Simulation summary

Within r2SCAN+rVV10, Rb2BeGeTe2Se2 [C2/c] is found to have an energy of formation of -0.82 eV/atom.
Within DFT-r2SCAN, Ce2HfO5 [Pnma] is found to have a density of 7.04 g/cm³, an energy above competing phases of 35 meV/atom and a cohesive energy of 7.30 eV/atom.
PbBiCuO2Te [P4/nmm] (orbitals: Bi Cu O Pb Te) was studied in r2SCAN+rVV10, where its calculated excess of a free layer's least direct gap over its band gap equals 0.36 eV, its depth of a free layer's highest filled level below the vacuum's equals 2.41 eV, its step in the vacuum level across a free layer equals 0.00 eV, its calculated excess of a free layer's band gap over the crystal's equals 0.46 eV and its net moment of a free layer equals 0 μB per nm².
The (100) surface of Ga4AsPS3 [Pca21] was studied in r2SCAN+rVV10, where its ionization energy equals 6.15 eV.
Within DFT-r2SCAN, wurtz-stannite Cu2HgSiS4 is found to have a volume of 19.2 Å³/atom.
the cesium yttrium magnesium selenide CsYMgSe3 [Cmcm] was studied in r2SCAN+rVV10, where its net moment equals 0.00 μB/atom.
The (001) surface plane of nickel copper germanide Ni2Cu49Ge6 [Cm] was studied in RPBE, where its adsorption energy of H by RPBE equals -0.34 eV, its adsorption energy of OH by RPBE equals -0.10 eV and its adsorption energy of H less that of OH by RPBE equals -0.24 eV.
Within DFT-r2SCAN, the (031) surface of Ni3B [Pnma] (no spin) is found to have a work function of 5.12 eV.